Simulation summary

Ce3MnNa4Se8 (R-3m); r2SCAN+rVV10; plasma frequency: 0.12 eV; root mean square (RMS) electron velocity on the Fermi surface: 0.10 ×10⁵ m/s; figure of merit ρ_0λ: 453 ×10⁻¹⁶ Ω m²; lowest plasma frequency ω_p: 0.03 eV; maximum plasma frequency: 0.15 eV; product of resistivity and electron mean free path along the most favourable axis: 317 ×10⁻¹⁶ Ω m²
Cl6InPbTl (P312); r2SCAN+rVV10; hull distance: 51 meV/atom; cohesive energy per atom: 3.15 eV/atom; density: 4.32 g cm⁻³; formation energy with SOC: -1.316 eV/atom